compound & space group & case & functional & surface energy γ [J/m2] \\
\hline
TaNbTc2 & Fm-3m & (211) surface & r²SCAN & 3.24 \\